{"compound": "orthorhombic sodium cadmium oxide Na4CdO3", "space_group": "Imm2, orthorhombic", "method": "r2SCAN+rVV10", "modulus of elasticity in shear [GPa]": 27, "modulus of elasticity [GPa]": 69}
{"compound": "Magnéli phase Ti6O11", "method": "r2SCAN+U", "net spin moment [μB/atom]": 0.0}